Computed values

pristine p(2×2)-reconstructed Ge(100) with buckled dimers, C atom (in CO; bonded to O, and to Ge of the surface) of reacted W(CO)6 (split into C5O5W (on Ge) and CO (on Ge)), surface coverage 0.78 nm⁻²; r²SCAN ΔSCF on r²SCAN+rVV10 geometries (remark: its lab check passed, but had no case like this; other products may be lower; less sure, as electrons probably drifted into a level that the hole pulls down); EB(C 1s) (adsorbate-free surface E_vac = 0, calibrated to one experimental line): 291.45 eV
the reaction WF6* + SiH3* → WF5* + SiH3F* on W(110); harmonic transition-state theory on optB88-vdW//rev-vdW-DF2 (remark: the same calculation in rev-vdW-DF2 missed its lab check on barriers; DFT didn't follow the whole path); log10 kb (s⁻¹ per site, unit coverages) at 300 °C: -4.5
Cl* + NH3* → HCl* + NH2* on Al-terminated Ni2Al3(10-11); harmonic transition-state theory on RPBE//rev-vdW-DF2 (remark: a lower minimum lies just before the saddle); log10 k_fwd (s⁻¹ per site, unit coverages) at 200 °C: -4.2; log10 k_fwd (s⁻¹ per site, unit coverages) at 300 °C: -1.4; log10 k_fwd (s⁻¹ per site, unit coverages) at 400 °C: 0.6
Si (Fd-3m), Ni on Si's site at the perfect 60° dislocation, Burgers vector 1/2⟨110⟩, line along ⟨110⟩, glide plane (111), core structure: glide set, with a 5/7 ring and its core atoms paired along the line, one defect per 15.4 Å of line; HSE06 on r²SCAN geometries (remark: the same calculation in r2SCAN missed its lab check); dislocation binding energy for a Fermi level 0.23 eV above the valence band maximum, positive if attractive: 2.22 eV; dislocation binding energy for a Fermi level 0.73 eV above the valence band maximum, positive if attractive: 2.06 eV
α-alumina (#167), zinc–germanium complex (Zn_Al–Ge_Al), energetically preferred configuration in each charge state; DFT (r2SCAN) (remark: the supercell may bias an open shell's anisotropy; not checked against measurements); biaxial strain coefficient of the formation energy ((001) plane, tensile strain positive) in charge state +1, Fermi energy at the valence-band maximum: -74 meV/%; strain derivative of the defect formation energy for uniaxial stress along [100] (tensile strain positive), charge state +1, EF at the VBM, minimum over defect orientations: -48 meV/%; maximum strain derivative of the defect formation energy over orientations, uniaxial tension along [100], charge state +1, Fermi level at the VBM: -6 meV/%
product complex of the gas-phase protolysis Sc(Me-amd)Cp2 + HI → Sc(Me-amd)CpI + CpH, singlet; Me-amd: N,N'-dimethylacetamidinate; PW6B95-D3(BJ)//ωB97X-D3(BJ) (remark: not checked against measurements); enthalpy relative to the separated reactants at 298 K: -55.1 kJ mol⁻¹
tetragonal (P42/nmc) HfO2 co-doped with 12.5 at.% Y and 6.25 at.% Mo (cation basis), zero external stress, random alloy modelled by one Hf26Y4Mo2O64 SQS; r²SCAN+rVV10 (remark: the tetragonal cell is distorted, and is tetragonal only on average); ⟨Z*⟩ of Y: 4.00 e; ⟨Z*⟩ of Hf: 5.30 e; ⟨Z*⟩ of Mo: 6.08 e; ⟨Z*⟩ of O: -2.60 e
antiparallel bilayer of CdI2-type ZnBr2 on SnSe2 with its upper layer shifted 5/6 of the cell's long diagonal from AbC CbA stacking, sites lettered from the bottom, anions upper-case, strained to a shared lattice, AbC AcB at 1/3; r²SCAN+rVV10 (remark: not checked against measurements); energy referenced to the AbC AcB stacking order: 39.89 meV per unit cell; interlayer spacing d (between the facing atomic planes): 3.620 Å; electrostatic potential of the top vacuum region relative to the bottom one: 58.4 mV
cubic yttrium oxide, zirconium–zirconium complex (Zr_Y–Zr_Y), energetically preferred configuration in each charge state; hybrid DFT (HSE06) (remark: the pair may not be bound; not checked against measurements); transition level (0/2+) above Ev: 4.85 eV; pressure derivative of the (+2/0) level position above the valence-band maximum: 15 meV/GPa; pressure coefficient of EC − ε(+2/0): 14 meV/GPa
HfO2(-111) (monoclinic, clean surface), adsorbed product of the step Hf(NMe2)3* → Hf(NMe2)2* + NMe2* (earlier: Hf(NMe2)4 dissociates at its bond to NMe2), surface coverage 0.76 nm⁻²; r²SCAN on r²SCAN+rVV10 geometries (remark: the product may have lower forms); adsorbate-induced vacuum level shift relative to the adsorbate-free surface: -0.54 eV
H_i defect in amorphous In-Ga-Zn oxide, cation ratio In:Ga:Zn = 5:1:6, realization no. 2 of the 162-atom cell; r²SCAN + transition-state theory (remark: a learned potential made the glass; not checked against measurements); DH/DD at 100 °C: 1.5; DH/DD at 200 °C: 1.5
Au (Fm-3m), interstitial C next to a vacancy of Au; r²SCAN + defect scattering theory; residual resistivity increase per at.% of defects, dilute limit: 10.3 μΩ cm per at.%
rhombohedral LaAlO3 (R-3c), vacancy of O, net spin 0 μB at charge +2 and 1 μB at charge +1; DD-r²SCAN (remark: such barriers missed their lab check, and real ones can be far lower); electron capture barrier Eb (classical, CCD, initial charge state q = +2): 0.20 eV; nonradiative electron capture barrier in the Marcus approximation, charge state +2 before capture: 0.19 eV; Eb,p (classical, CC diagram, q = +1 before capture): 1.79 eV; Marcus barrier for valence-band hole capture by the +1 charge state: 1.47 eV
bilayer of GaSe-type GaInS2 (S-Ga-In-S from the bottom) on HfSe2 in AbC BccB stacking, stacking order: bottom → top, anions: uppercase, in-plane lattices: strained to match; rev-vdW-DF2 with spin-orbit coupling (remark: not checked against measurements); valence-band maximum (VBM) at Γ vs. vacuum above the slab: -5.833 eV; wavefunction weight on layer 1 from the bottom at the valence band edge Ev: 100 %; wavefunction weight on layer 2 from the bottom at the valence band edge Ev: 0.00 %; CBM at M vs. vacuum (top surface): -5.529 eV; fraction of the CBM probability density in layer 1 from the bottom: 99 %; fraction of the CBM probability density in layer 2 from the bottom: 1 %
alpha-quartz SiO2 (P3221), Al on Si's site next to interstitial Na, charge -1, spin 1/2, about C1 symmetry, nucleus: O with 2 Si at 1.60 to 1.61 Å, 3.83 Å from the atom with the most spin; PBEsol on HSE06 geometries (remark: this charge is never the stable one); isotropic part of the ¹⁷O hyperfine tensor: -16.5 MHz; ¹⁷O anisotropic HFCC A_aniso (A∥ = A_iso + 2A_aniso): -0.72 MHz; CQ(¹⁷O): -5.09 MHz; Voronoi atomic spin population ρ: 0.028 electrons
Al-substituted polar orthorhombic Hf0.75Zr0.25O2 with Al on 6.25% of cation sites and 1.56% of the O sites vacant to compensate it, zero external stress, random alloy modelled by one Hf23Zr7Al2O63 SQS; hybrid DFT (HSE06) (remark: not checked against measurements); unit-cell dimension a: 5.249 Å; b-axis lattice parameter: 5.018 Å; c lattice parameter: 5.053 Å
amorphous In-Ga-Zn oxide (In:Ga:Zn = 1:1:2), O atom (bonded to 1 In, 1 Ga and 2 Zn; 2.59 Å from the defect) at an O vacancy with one H 2.4 Å away (charge -1; as H on metal; the missing O was bonded to 1 In, 1 Ga and 2 Zn; the metals nearest to the vacant site are Zn at 1.5 Å, Zn at 1.6 Å, In at 2.0 Å, Ga at 3.0 Å and Ga at 3.6 Å); LAK on r²SCAN geometries (remark: such values missed their lab check; a learned potential made the glass; it may ionize in a larger cell; metals trap two of the electrons, and in HSE06 such forms are almost never as stable as charge +1; includes a lasting rearrangement of the glass); ¹⁷O quadrupolar coupling constant C_Q: 2.34 MHz
polar orthorhombic (Pca21) Hf0.25Zr0.75O2 with Ca on 6.25% of the cation sites and compensating vacancies on 3.12% of the O sites, stress-free, one quasi-random Zr23Hf7Ca2O62 cell; r²SCAN+rVV10; ρ: 6.736 g/cm3; effective polar phonon frequency: 299 cm⁻¹
Si–Si bond cleavage in the SiGe cluster model Si(OH)3-Si(SiH3)(GeH3)2 by HF2⁻ in aqueous solution, associative pathway, 3 additional explicit waters, etchant concentration 1 mol/L; r²SCAN-D4/SMD//B3LYP-D4 (remark: this method missed its lab check); ΔG‡(25 °C, largest rise from reactants or any earlier minimum): 52.2 kJ mol⁻¹; common logarithm of the transition-state theory (TST) rate per bond per second in 1 molar etchant at 25 °C: 3.6
amorphous phase of In-Ga-Zn-O with 2:3:1 cation stoichiometry, Ga atom (bonded to 4 O; 2.52 Å from the defect) at an O vacancy (charge +2; the missing O was bonded to 1 In and 2 Ga; nearest metals In at 2.0 Å, Ga at 2.3 Å, Ga at 2.5 Å, Ga at 3.5 Å and Ga at 3.7 Å); DFT (r2SCAN) (remark: such values missed their lab check; a learned potential made the glass; includes a lasting rearrangement of the glass); ⁷¹Ga quadrupolar coupling constant C_Q: 21.3 MHz; EFG tensor asymmetry: 0.78
amorphous phase of In-Ga-Zn-O with 3:1:2 cation stoichiometry, In atom (bonded to 5 O; 3.98 Å from the defect) at an O vacancy holding one H (charge -1; as H on metal; the missing O was bonded to 1 In and 3 Zn; nearest metals Zn at 1.7 Å, Zn at 1.9 Å, In at 2.0 Å, Zn at 2.1 Å and Zn at 3.3 Å); HSE06 on r²SCAN geometries (remark: such values missed their lab check, which had only other elements; a learned potential made the glass; it may ionize in a larger cell; metals trap two of the electrons, and in HSE06 such forms are almost never as stable as charge +1); ¹¹⁵In quadrupole coupling C_Q (eQV_zz/h): 270 MHz
a-Ga2O3, Ga atom (bonded to 5 O; 3.37 Å from the defect) at interstitial H (charge -1; as a hydroxyl; nearest metals Ga at 2.5 Å, Ga at 2.6 Å, Ga at 3.1 Å, Ga at 3.1 Å and Ga at 3.2 Å); DFT (r2SCAN) (remark: such values missed their lab check; a learned potential made the glass; metals trap two of the electrons; includes a lasting rearrangement of the glass); ⁷¹Ga quadrupolar coupling constant C_Q: -9.2 MHz; EFG tensor asymmetry: 0.44
GaN (000-1) face covered with adsorbed hydrogen, neutral Be atom on Ga's site, three out of four top-layer atoms carry H, 1.05 nm² simulation cell; r²SCAN+rVV10 (remark: this method missed its lab check; may include the trapping of the dopant's carrier; the polar slab has an unscreened field); segregation energy from the 6th to the 2nd atomic layer, negative if favorable: -0.93 eV; ΔE(6→4), negative when favorable: -0.19 eV
NiSi (nickel monosilicide) (#62), free-standing (001) slab, 0.84 nm thick,, atomic layers: 12, termination: Si on Ni (both surfaces), as-cut outer layer spacing: 0.59 Å, adsorbate: Cl (ordered, top surface), coverage: 5.9 atoms/nm², temperature: 300 K, current direction: [010]; DFT (r2SCAN) (remark: not checked against measurements); conductivity ratio σ/σ_bulk assuming equal, constant relaxation times: 0.811